{"formula": "amorphous Si2N2O with 1.7 NH2, 3.4 OH and 3.4 NH per nm²", "case": "O atom (bonded to H and C; donating an H bond to O) of intact adsorbed hexafluoroacetylacetone (enol), coverage 0.85 per nm²", "xc": "HSE06 ΔSCF on r²SCAN+rVV10 geometries", "remark": "not checked against measurements; one small patch, and a learned potential made the glass; the surface is metastable, as it has a lower form; at best metastable, as a reacted form is lower", "ΔBE of O 1s with respect to O bonded to H and C in isolated gas-phase hexafluoroacetylacetone [eV]": -2.59}
{"formula": "the gas-phase dissociative ionization e⁻ + SeMe(NHtBu) → SeMe⁺ + NHtBu + 2 e⁻", "xc": "PBE0-D3(BJ)//ωB97X-D3(BJ)", "remark": "not checked against measurements", "0 K thermochemical limit for the reaction [eV]": 11.04}
{"formula": "monoclinic O2Zr", "sg": "P21/c", "case": "Ga replacing Zr neighboring Cl replacing O (Ga_Zr–Cl_O), charge -1, spin 1/2, on the O site with 3 Zr at a mean 2.09 Å, about C1 symmetry, nucleus: Zr with 7 O at 2.05 to 2.30 Å, 3.29 Å from the atom with the most spin", "xc": "DD-PBE0 on HSE06 geometries", "remark": "hardly checked against measurements for such a metal; this charge is never the stable one; much of the isotropic part may be the PAW potential's error; the isotropic part is numerically unsure by about 3 MHz; the orbital term is left out, and may be large; the isotropic part lacks core polarization", "⁹¹Zr isotropic hyperfine coupling constant [MHz]": 7.75}
{"formula": "oxalic-acid-induced rupture of the Ta-O linkage in the TaO(OH)2-OTaO(OH)2 cluster (a model of Ta2O5) in aqueous solution", "case": "1 M etchant, 3 more waters treated explicitly, bond from the metal to the incoming group forms first", "xc": "ωB97M-V/SMD//B3LYP-D4", "remark": "this method missed its lab check; includes the metal's uptake of water; the metal may hold too few waters; forms with a further bridge, which can be much lower, were left out", "free energy of the pre-reaction complex with respect to the isolated reactants at 25 °C [kJ/mol]": -81.2, "relative Gibbs energy of TS1 (Ta-O formation, 25 °C, separated reactants taken as zero) [kJ/mol]": -79.0, "G_rel of the 1st intermediate (intact bond, new metal-bound group other than H2O, T = 25 °C, referenced to separated reactants) [kJ/mol]": -116.4, "relative free energy of TS2 at 25 °C (Ta-O bond formation, separated reactants taken as zero) [kJ/mol]": -82.9, "Gibbs free energy of the second intermediate (bond intact, new non-water ligand on the metal) relative to the separated reactants at 25 °C [kJ/mol]": -153.8, "free energy of the third transition state (2 hydrogen transfers) relative to the isolated reactants at 25 °C [kJ/mol]": -93.9}
{"formula": "the aqueous cleavage of the Si-Si bond of SiH(OSiH3)2-SiH3 (a cluster model of silicon's native oxide) by water (helped by H3PO4)", "case": "3 further explicit waters, etchant at 1 mol/L, associative path", "xc": "PBE0-D3(BJ)/SMD//B3LYP-D4", "remark": "this method missed its lab check", "free energy of the pre-reaction complex with respect to the isolated reactants at 25 °C [kJ/mol]": 29.6, "ΔG at 25 °C from the separated reactants to the first transition state (Si–O bond formation with hydrogen transfer) [kJ/mol]": 84.6, "free energy ΔG of the reaction intermediate referenced to infinitely separated reactants (adduct, 25 °C) [kJ/mol]": 70.4, "ΔG(25 °C) for separated reactants → TS2 (2 H transfers accompanying Si–Si cleavage) [kJ/mol]": 107.2, "G_rel of the product complex (25 °C, reference: infinitely separated reactants) [kJ/mol]": -71.7}
{"formula": "initially bare Ag(100), after adsorbing 18.1 O per nm²", "case": "reaction 1/2 O2(g) → O(surface), 1.33 nm² cell", "xc": "RPBE//r²SCAN+rVV10", "remark": "r2SCAN+rVV10 missed its lab check; a rebuilt layer, which a real surface needn't reach; the slab may be too thin", "avg. reaction energy, zero to current coverage [eV]": -0.03, "mean reaction energy between 12.0 nm⁻² and this coverage [eV]": 0.01}
{"formula": "gaseous SiH3(hfac)", "case": "name: (hexafluoroacetylacetonato)silane", "xc": "binary-encounter-Bethe (BEB) theory on G0W0 levels//ωB97X-D3(BJ)", "remark": "this method missed its lab check", "maximum total EI cross section [Å²]": 21.5}
{"formula": "AlP", "sg": "F-43m", "case": "under (111)[11-2] shear, all other stress components relaxed", "xc": "HSE06 on r²SCAN geometries", "remark": "the same calculation in r2SCAN missed its lab check; another distortion may set in much earlier", "estimated ideal shear strength (ISS) at the peak strain from r2SCAN [GPa]": 7.84}
{"formula": "N on O's site in amorphous In-Ga-Zn oxide (In:Ga:Zn = 1:1:4)", "case": "at an O site originally bonded to Ga at 1.83 Å, Zn at 1.98 Å, In at 2.05 Å", "xc": "HISS", "remark": "a learned potential made the glass; not checked against measurements, and a related check on crystals missed; one site in one model; includes a lasting rearrangement of the glass", "transition level (1-/1+) below Ec [eV]": 0.66}
{"formula": "the gas-phase protolysis MoO2(CH3O)Cl + CH3OH → MoO2(CH3O)2 + HCl", "xc": "ωB97M-V//ωB97X-D3(BJ)", "remark": "this method missed its lab check on activation energies", "Δ‡H at 298 K (singlet PES, referenced to separated reactants) [kJ/mol]": 22.6}
{"formula": "amorphous indium-gallium oxide (2:1 In:Ga)", "case": "Ga atom (bonded to 5 O; 3.79 Å from the defect) at an O vacancy (charge 0; the missing O was bonded to 4 In; nearest metals In at 1.8 Å, In at 1.9 Å, In at 2.4 Å, In at 2.5 Å and Ga at 3.5 Å)", "xc": "r²SCAN", "remark": "such values missed their lab check; a learned potential made the glass", "NQCC C_Q for Ga-71 [MHz]": 15.8, "ηQ": 0.25}
{"formula": "clean Cu(111) surface", "case": "band of the Mo-O stretch of O bonded to Mo (one mode per cell) at the reacting site after the step MoOCl4 → MoOCl3* + Cl*, supercell cross-section 0.9 nm²", "xc": "r²SCAN+rVV10", "remark": "such values missed their lab check in r2SCAN+rVV10; the product may have lower forms", "harmonic vibrational frequency [cm-1]": 1003}
{"formula": "perovskite BaTiO3 with 4 Bi for Ba and 4 Sc for Ti in 8 formula units", "case": "one quasi-random cell, stress-free, space group Cc, pseudocubic axes a ≤ b ≤ c", "xc": "r²SCAN+rVV10", "remark": "not checked against measurements; the cell is polar, so this may be a frozen ferroelectric's response; includes local shifts around the defects", "formal-charge ionic polarization [μC/cm2]": 52.0}
{"formula": "IrO2", "sg": "P42/mnm", "case": "Si solute, chemical potentials bounded by the elemental phases or spontaneous vacancy formation, competing compounds not considered", "xc": "PBEsol on r²SCAN geometries", "remark": "the same calculation in r2SCAN missed its lab check", "activation energy for Ir-vacancy-mediated diffusion at equilibrium under Ir-rich conditions, referenced to the most stable site [eV]": 7.15, "Q (V_Ir mechanism, equilibrium, O-rich, from the most stable site) [eV]": 4.50}
{"formula": "F2Sr", "sg": "Fm-3m", "case": "C1 (fluorite) structure, fully relaxed tensile deformation in the [100] direction", "xc": "RPBE", "remark": "not checked against measurements; in r2SCAN an instability sets in before the peak", "nominal tensile strain at the stress maximum [%]": 47.5}
{"formula": "α-Ga2O3 (R-3c) doped with Ce on 3.12% of the Ga sites (1.3×10²¹ cm⁻³)", "case": "neutral dopants in a periodic supercell, undoped r2SCAN lattice parameters, without SOC", "xc": "LAK on r²SCAN geometries", "remark": "not checked against measurements; dopant states pin the Fermi level, so the carrier count is an estimate", "shift of the conduction band minimum on doping, referenced to the host atomic cores [eV]": 0.133, "CBM spectral weight [%]": 91, "projection of the CBM state onto Ce [%]": 1.2, "minority-spin CBM minus majority-spin CBM [eV]": 0.007}